{"formula": "amorphous In-Ga oxide (In:Ga = 2:1)", "case": "O atom (bonded to 4 In; 3.74 Å from the defect) at interstitial H (charge -1; as a hydroxyl; nearest metals In at 2.5 Å, In at 2.6 Å, In at 2.7 Å, Ga at 2.8 Å and Ga at 3.1 Å)", "xc": "r²SCAN", "remark": "not checked against measurements; a learned potential made the glass; metals trap two of the electrons, and in HSE06 such forms are almost never as stable as charge +1; includes a lasting rearrangement of the glass; without the cell's charged background, about 0.2 eV higher per unit of positive charge; with the core hole its sign may differ", "initial-state O 1s core-level shift (CLS) from the mean O binding energy in the defect-free film [eV]": 0.05, "initial-state chemical shift of the O 1s XPS binding energy from the same atom's defect-free value [eV]": 0.13}
{"formula": "combined attack of H3PO4(aq) and H3O⁺(aq) that cleaves the Si–N bond in silicon nitride modeled as the cluster Si(OH)3-NHSi(OH)3", "case": "3 extra explicit H2O, [preassociated etchant] = 1 M, associative mechanism", "xc": "r²SCAN-D4/SMD//B3LYP-D4", "remark": "this method missed its lab check; the change with temperature is unreliable; ωB97M-V's Si-N barriers are far below those from measured etch rates", "decadic logarithm of the Eyring–Polanyi rate per bond in s⁻¹ at 80 °C with the pre-formed etchant complex at 1 mol dm⁻³": 4.8, "decadic logarithm of the Eyring–Polanyi rate per bond in s⁻¹ at 160 °C with the pre-formed etchant complex at 1 mol dm⁻³": 3.9}